Computed values

formula	space group	functional	bulk modulus [GPa]
trigonal AlGaIn2Sb4	P3m1	r2SCAN+D3(BJ)	50
cubic Ba2IrNbO6	Fm-3m	SevenNet-l3i5 (machine-learned potential)	159
Cd2Be2SeTe3	P3m1	r²SCAN	48
orthorhombic BeSe2	Pnnm	GGA-PBEsol	77